At the PBE0-D3(BJ)/SMD//B3LYP-D4 level, the aqueous cleavage of the Si-O bond of Si(OSiH3)2(O⁻)-OSiH3 (a cluster model of SiO2 in an alkali) by HF with H3O⁺ (3 further explicit waters, etchant at 1 mol/L, its parts already together, associative path) (remark: this method missed its lab check; in ωB97M-V/SMD it lies below a neighboring minimum, so is no barrier from that side) shows a ΔG of TS2 vs. separated reactants (H transfer, 25 °C) of -44.1 kJ/mol and a free energy of the third transition state (Si-O bond breaking) with respect to the isolated reactants at 25 °C of -37.6 kJ/mol.
According to PBE0-D3(BJ)/SMD//B3LYP-D4, the aqueous cleavage of the Si-O bond of Si(OH)3-OB(OH)3⁻ (a cluster model of borosilicate glass) by F⁻ with NH4⁺ (3 further explicit waters, etchant at 1 mol/L, its parts already together, associative path) (remark: this method missed its lab check; in ωB97M-V/SMD it lies below a neighboring minimum, so is no barrier from that side) has a ΔG of TS2 vs. separated reactants (H transfer, 25 °C) of 35.3 kJ/mol.
According to ωB97M-V/SMD//B3LYP-D4, wet-chemical oxidation of the Si-Si bond in the SiGe model cluster Si(OH)₃-Si(GeH₃)₃ by aqueous peracetic acid (3 further explicit waters, etchant at 1 mol/L, multistep oxidation) (remark: this method missed its lab check; in ωB97M-V/SMD it lies below a neighboring minimum, so is no barrier from that side) has a ΔG of TS2 vs. separated reactants (H transfer, 25 °C) of 52.9 kJ/mol.
According to r2SCAN-D4/SMD//B3LYP-D4, the Si(CF₃)(OH)₂-OSiH₃ + HF + H₃O⁺ Si-O bond-cleavage step in water, on a cluster model of a low-κ film or silane monolayer (3 further explicit waters, etchant at 1 mol/L, its parts already together, associative path) (remark: this method missed its lab check; in ωB97M-V/SMD it lies below a neighboring minimum, so is no barrier from that side) has a ΔG of TS2 vs. separated reactants (H transfer, 25 °C) of 22.9 kJ/mol.
According to ωB97M-V/C-PCM//B3LYP-D4, oxidation of the Si-C bond of Si(OH)₂F-CH₃ (model cluster, low-k organosilicate) by aqueous PAA (3 further explicit waters, etchant at 1 mol/L, multistep oxidation) (remark: this method missed its lab check; probably too high, as this functional overestimates saddles with a long O-O bond) has a Gibbs energy of the second transition state relative to the separated reactants (C-O forms, Si-C breaks and O-O breaks, 25 °C) of 160.0 kJ/mol.
At the r2SCAN-D4/SMD//B3LYP-D4 level, In–Sb bond oxidation in In(OH)₂(H₂O)-SbH₂ (InSb cluster model) by aqueous Br₂ (3 further explicit waters, etchant at 1 mol/L, multistep oxidation) (remark: this method missed its lab check; no saddle was found, so a constrained structure stands in for it; in ωB97M-V/SMD it lies below a neighboring minimum, so is no barrier from that side; includes the metal's uptake of water; the metal may hold too few waters) shows a G(TS2) − ΣG(isolated reactants) for the Sb–O bond-forming step at 25 °C of -188.3 kJ/mol.